Calculated properties

| formula | space group | case | method | mean electron effective mass [m_e] |
|---|---|---|---|---|
| NaAlTe2 | I4/mcm, No. 140 | (001)-plane biaxial strain: -1.5% | WC | 0.28 |